Calculated properties

When Sr$_6$Ni$_4$Ga$_2$O$_{17}$ (space group P$\bar{1}$, #2) is calculated with r2SCAN+U, the average volume per atom is 12.1 Å³/atom.
We ran r2SCAN+rVV10 on GdIBrCl (space group C2/m) and found that its average volume per atom is 29.7 Å³/atom.
When KRu2P2 (space group I4/mmm) is calculated with r2SCAN+rVV10, the average volume per atom is 19.7 Å³/atom.
When CaBeH$_4$ (space group I4$_1$/a, #88) is calculated with DFT (r2SCAN), the average volume per atom is 9.3 Å³/atom.